{"compound": "clean (110) surface of tungsten", "system": "surface W atom (bonded to 10 W, and to S of the adsorbate; level with the adsorbate-free surface's top heavy atom; one of 2 alike) beside reacted SF6 (split into FS (on W) and 5 × F (on W)), adsorbate coverage of 0.88 per nm²", "method": "r²SCAN ΔSCF on r²SCAN+rVV10 geometries", "remark": "its lab check passed, but had no case like this; other products may be lower", "tungsten 4f7/2 electron binding energy below the Fermi level after calibration against a single experimental peak [eV]": 31.19, "ΔEB(W 4f7/2) relative to the substrate line [eV]": -0.20, "initial-state component of the W 4f7/2 binding energy shift with respect to the substrate line [eV]": -0.09, "W 4f7/2 final-state shift vs. the substrate line [eV]": -0.11}